Computed values

C [Fd-3m], O-B pair (O_C–B_C), charge -2, spin 1/2, about C1 symmetry, nucleus: C with 3 C at 1.47 to 1.49 Å, with the most spin | PBEsol on HSE06 geometries | A_iso(¹³C): 123 MHz | dipolar ¹³C hyperfine coupling constant T (A∥ = a_iso + 2T): 48.6 MHz | ∫(ρ↑ − ρ↓) dV over the atom's Voronoi cell: 0.408 electrons